Within r²SCAN, Ni segregated at the Σ5 (310)[001] symmetric tilt grain boundary in fcc Rh (solute coverage of one atom per 0.91 nm²) (remark: not checked against measurements) is found to have a surface segregation energy from a substitutional site in bulk Rh, solute left at its as-cleaved site (negative if bound) of -0.06 eV.